First-principles data

Within CHGNet 0.3.0 (machine-learned potential), SrB6 (space group Pm-3m) (remark: without LO-TO splitting) is found to have a highest Γ-point phonon frequency of 1080 cm^-1.
mercury indium selenide (space group #82) was studied in DFT (PBE) (remark: without LO-TO splitting), where its highest Γ-point phonon frequency equals 201 cm^-1.
Within PET-MAD-S 1.6 (machine-learned potential), silver aluminum telluride (space group #166) is found to have an incompressibility of 58 GPa.
Within DFT (PBEsol), La2O2Se (space group P-3m1) (-1% biaxial strain in the (0001) plane) is found to have a theoretical minimum direct energy gap of 2.350 eV.